Computed values

compound	symmetry	case	theory	remark	result
Sn4S3Se5	Pm	sheet, 1 layer	PBE+D3(BJ)	-	directionally averaged hole effective mass (harmonic mean) 0.343 mₑ
TlPbI3	Cmcm, no. 63	(110)-oriented surface, 8.7 Å film	r2SCAN	-	mean nearest-neighbor separation 3.124 Å; geometric slab thickness excluding atomic radii 7.514 Å; shortest interatomic distance d_min 3.005 Å
zinc-blende AlP	F-43m, no. 216	(110)-oriented surface, 3.9 Å film	PBEsol	-	valence band maximum below the vacuum level 6.05 eV
CSi7	Amm2	As substituting for C, 1 in 4	PBEsol	-	density of electronic states g(E) within roughly 0.4 eV on either side of the Fermi level 0.124 states/eV per atom
Cu2AlInSn2O8	C2/m	-	PBEsol	-	net magnetization 0.03 Bohr magnetons per atom
Ba2ZrTiO6	Fm-3m, no. 225	-	PBEsol	-	a-axis lattice constant 8.166 Å
Ga2AlP2As	Imm2, no. 44	-	PBEsol	-	directionally averaged hole effective mass (harmonic mean) 0.213 mₑ; arithmetic mean of the Voigt and Reuss shear moduli 47.47 GPa; VRH Young's modulus 119.0 GPa; ν (Hill average) 0.253; Vickers hardness HV from an empirical formula 7.168 GPa
In2TeSe	R3m, no. 160	atomically thin sheet, 1 layer	r2SCAN+D3(BJ)	doubtful	EA 4.03 eV
MnBi2Te4	-	sheet	LDA (VWN)	-	calculated largest eigenvalue gap in the neighborhood of the Fermi level 0.625 eV; calculated highest occupied to lowest unoccupied eigenvalue gap 0.625 eV
Sn3Ge4Si3	P1, no. 1	-	r2SCAN0	-	calculated largest eigenvalue gap in the neighborhood of the Fermi level 1.517 eV; calculated highest occupied to lowest unoccupied eigenvalue gap 1.517 eV
BeZnO2	I-42d	Bi substituting for Zn, 1 in 8	PBEsol	-	a-axis lattice constant 4.364 Å; unit-cell parameter c 7.948 Å; average nearest-neighbor distance at the 4-coordinate dopant site 2.220 Å; relative change in volume per atom 5.112 %
BaSrCuO3	Pmmn, no. 59	(100)-oriented surface, 3.7 Å film	vdW-DF2	-	density of electronic states g(E) within roughly 0.2 eV on either side of the Fermi level 0.323 states/eV per atom
KCoMnAs2	I-4m2, no. 119	neutral manganese vacancy defect, 25-atom cell, from the pure elements	PBEsol	doubtful	ΔEf 1.05 eV
BaSi2	P6/mmm	Sr substituting for Ba, 1 in 12	MACE-MPA-0 (machine-learned potential)	-	ΔE_sub 0.04 eV
Ge3Si	R3m	(11-20) surface, 12.0 Å film, hydrogen-capped	HSE06@PBE	-	valence band maximum below the vacuum level 4.72 eV
TaW2ZrSeS7	Pm, no. 6	-	r2SCAN+rVV10	doubtful: it includes the strain energy of another functional's geometry	mixing energy relative to TaW2ZrS8 and TaW2ZrSe8 in the Pmm2 structure 6.868 meV/atom
NiO	R-3m, no. 166	gold replacing nickel, 1 in 14	PBE+U	-	net μ_spin per cell 1 μB; maximum local spin moment 1.645 μB
Ti3NbB4	Pm, no. 6	neutral niobium-on-titanium antisite (site 2 of 3), under -2.4% of biaxial strain in the (010) plane (on the ordered crystal's own axes), 32-atom cell, from the pure elements	PBE	-	ΔEf 0.09 eV
La3GaBr3	Pm-3m, no. 221	sulfur replacing bromine, 1 in 12	PBE	-	ΔE_sub -0.80 eV
ZB GaAs	-	aluminum replacing gallium, 1 in 16	LDA	doubtful: it includes the strain energy of another functional's geometry	ΔE_sub -0.34 eV
Sn8Ge4PbSi3	P3m1, no. 156	-	PET-OMAD-S (machine-learned potential)	-	enthalpy of formation 0.15 eV/atom
CsO	Immm, no. 71	(010)-oriented surface, 6.4 Å film	HSE06@PBE	-	calculated smallest direct gap 2.571 eV
In4Sb3P	P-43m, no. 215	-	PET-OMat-S+D3(BJ) (machine-learned potential)	-	ν (Hill average) 0.311; Vickers hardness HV from an empirical formula 3.032 GPa; longitudinal sound velocity vl (polycrystalline) 3.666 km s⁻¹; transverse wave speed cT in a polycrystalline solid 1.919 km s⁻¹; elastic-constant Debye temperature TD 200.1 K
Cs2PdBr4	P4/mmm, no. 123	-	r2SCAN	-	calculated electronic band gap 1.70 eV